Calculated properties

Within r2SCAN, InAgTl2F6 [Fm-3m, no. 225] is found to have a valence-band separation Ev1 − Ev2 of 0.00 eV. SnGaLiSe4 [I-4, no. 82] was studied in r2SCAN+rVV10, where its valence-band separation Ev1 − Ev2 equals 0.00 eV. Within r2SCAN, NaRhC2O6 [R-3, no. 148] is found to have a valence-band separation Ev1 − Ev2 of 0.21 eV. Within r2SCAN+rVV10, Ac2LaP3 [Immm, no. 71] is found to have a valence-band separation Ev1 − Ev2 of 0.00 eV. ScLiRbF5 [C2/c, no. 15] was studied in r2SCAN, where its valence-band separation Ev1 − Ev2 equals 0.00 eV. C8H6Br2O4 [P21/c] was studied in r2SCAN+rVV10, where its valence-band separation Ev1 − Ev2 equals 0.15 eV. Within r2SCAN, Ti5La4Ba2O18 [R3m, no. 160] is found to have a valence-band separation Ev1 − Ev2 of 0.00 eV. PaYCa2O6 [R3, no. 146] was studied in r2SCAN, where its valence-band separation Ev1 − Ev2 equals 0.03 eV. Rb4U3O16As2 [P21/m, no. 11] was studied in r2SCAN, where its valence-band separation Ev1 − Ev2 equals 0.00 eV. LiRhP4O12 [C2/c] was studied in r2SCAN, where its valence-band separation Ev1 − Ev2 equals 0.00 eV. LaP7 [P21/c, no. 14] was studied in r2SCAN, where its valence-band separation Ev1 − Ev2 equals 0.00 eV. C10H16ClNO4 [P21/m, no. 11] was studied in r2SCAN+rVV10, where its valence-band separation Ev1 − Ev2 equals 0.00 eV.